Calculated properties

| Compound | Symmetry | Case | Functional | Minimum r2SCAN+vdW frequency of the Γ-point optical and cell-doubling zone-boundary phonons [cm-1] |
|---|---|---|---|---|
| CsNaTe | P4/nmm | element: Na | r2SCAN+rVV10 | 15 |